Q: What does r2SCAN+U+rVV10 give for Fe2TeI3 (Cm)?
A: The bulk modulus K is 19 GPa.

Task: estimate the r2SCAN result for Mn2TaSi (Fm-3m).
Answer: bulk modulus K 258 GPa